| Compound | Space group | Case | Theory | Density of states N(E) averaged over approximately E_F ± 0.4 eV [states/eV per atom] |
|---|---|---|---|---|
| CrMo7 | R-3m | neutral vacant Mo site (site 1 of 3), 32-atom cell | mBEEF | 0.662 |
| Ti2Ge | P4/nmm | - | HISS | 0.605 |
| GaNi3Ca2Ge4 | P-4m2 | neutral vacant Ni site (5-fold site), 30-atom cell | LDA | 0.458 |
| Ti8Al4C3N | P2/m | neutral Al vacancy (site 2 of 2), 32-atom cell | PBEsol | 0.519 |